Computed values

## Cu$_2$GeSe$_3$ (#36), (100) surface plane, 11.7 Å thin film
SevenNet-0 (machine-learned potential) results
surface energy: 0.19 J/m²